DFT results

- MgMnIn₄Se₈ in No. 160: r2SCAN N(E) within ~0.4 eV of EF 0.098 states/eV per atom, electron spin polarization in an energy window around EF 89.91 %, highest spin moment of any atom 4.351 μB
- TiV₂N in No. 129: PBEsol N(E) within ~0.4 eV of EF 0.804 states/eV per atom
- MnCo2Sn in P4/mmm, neutral Mn vacancy, 32-atom cell: r2SCAN+rVV10 N(E) within ~0.4 eV of EF 0.769 states/eV per atom, electron spin polarization in an energy window around EF -29.63 %, total spin moment ms of the cell 40.81 μB, highest spin moment of any atom 3.582 μB
- Hf5Sb3 in Fmmm, neutral Hf interstitial, 32-atom cell: r2SCAN N(E) within ~0.4 eV of EF 0.520 states/eV per atom
- Ba2MgAg7 in P-4m2: HISS N(E) within ~0.4 eV of EF 0.346 states/eV per atom
- Sc₆Ge₂PS₃ in No. 2, O_S center (site 1 of 2), 1 of 9 replaced: r2SCAN+rVV10 N(E) within ~0.4 eV of EF 0.240 states/eV per atom
- SrLaCu₂Sb₂ in No. 164, Ca_La center, 1 of 4 replaced: TM N(E) within ~0.4 eV of EF 0.398 states/eV per atom
- MoFe2Co2 in P-1: r2SCAN+rVV10 N(E) within ~0.4 eV of EF 0.715 states/eV per atom, electron spin polarization in an energy window around EF -19.98 %, highest spin moment of any atom 2.824 μB
- Ru₂CoNi₃Al₆ in No. 156, Al_Ru⁰ center (next to 8 Al, 3 Ni and 3 Ru), 48 atoms/cell: r2SCAN+rVV10 N(E) within ~0.4 eV of EF 0.417 states/eV per atom
- FeCo₂NiSe₆ in No. 146: vdW-DF-C09 N(E) within ~0.4 eV of EF 0.755 states/eV per atom
- Lu₃Pd₄ in No. 148, V_Pd⁰ center (site 2 of 3), 28 atoms/cell: PBEsol N(E) within ~0.4 eV of EF 0.497 states/eV per atom
- SrMg₉Ag₂ in No. 191: r2SCAN N(E) within ~0.4 eV of EF 0.389 states/eV per atom